1. Sc$_5$Co(100) [No. 12], film thickness 15.2 Å: HSEsol electronic DOS in a window of about ±0.2 eV centered on the Fermi energy 0.898 states/eV per atom
2. Ni$_5$S$_5$O$_3$ [No. 8]: PBEsol formation energy from the elements -0.5 eV per atom
3. Y$_2$Ag$_2$MgGa$_2$ [No. 12]: PBEsol K$_0$ 75 GPa
4. ordered Sn$_{0.2}$Ge$_{0.8}$Te [No. 8]: PBEsol unit cell dimension a 7.444 angstrom, b 4.216 angstrom, unit-cell edge length c 17.45 angstrom
5. Ni$_3$Cu$_2$Al$_3$ [No. 2]: r2SCAN+rVV10 (remark: doubtful: it includes the strain energy of another functional's geometry) formation energy from the elements -0.4 eV per atom
6. AuAsTe(100) [No. 14], film thickness 12.3 Å: PBEsol average nearest-neighbor distance ⟨d$_{NN}$⟩ 2.618 angstrom, separation of the film's two opposite outermost atomic planes 9.895 angstrom, shortest interatomic contact 2.566 angstrom
7. Ca2Pd2Si [Fdd2]: r²SCAN unit cell dimension a 9.906 angstrom, b 15.15 angstrom, unit-cell edge length c 5.598 angstrom
8. LuGaB$_2$O$_6$ [No. 148]: PBEsol K$_0$ 178 GPa
9. Ti3Fe [Cmcm], neutral Fe interstitial, 24-atom cell: r²SCAN electronic DOS in a window of about ±0.4 eV centered on the Fermi energy 1.024 states/eV per atom
10. PdPtGe [No. 129], $\mathrm{He_{i}}^{×}$ defect, simulation box of 24 atoms: r²SCAN electronic DOS in a window of about ±0.4 eV centered on the Fermi energy 0.200 states/eV per atom
11. CaB4O7 [Pmn21], Zn substituting for B (site 2 of 2), 1 in 16: HSE06 unit cell dimension a 10.77 angstrom, b 4.430 angstrom, unit-cell edge length c 4.241 angstrom, mean dopant–neighbour distance over the 4 closest atoms 1.874 angstrom, ΔV$_{atom}$/V$_{atom}$ 4.332 %
12. monoclinic aluminium niobate [No. 12]: evGW0@r2SCAN computed energy band gap 6.0 eV
13. Ti$_3$GaC [No. 12], $\mathrm{Mg_{Ti}}$ defect (next to 1 C), substitution level 1/18: r²SCAN unit cell dimension a 10.70 angstrom, b 3.109 angstrom, unit-cell edge length c 8.902 angstrom, average distance from the dopant site to its nearest neighbor 2.211 angstrom, ΔV$_{atom}$/V$_{atom}$ 0.902 %
14. BaZnSn [No. 194]: TM electronic DOS in a window of about ±0.4 eV centered on the Fermi energy 0.398 states/eV per atom
15. BaAg$_2$GeSe$_2$S$_2$ [No. 42]: SevenNet-l3i5 (machine-learned potential) highest Γ-point phonon frequency of the simulation cell 343.1 cm^-1
16. MnFe$_{14}$Co [No. 65]: PBEsol unit cell dimension a 5.584 angstrom, b 7.882 angstrom, unit-cell edge length c 7.884 angstrom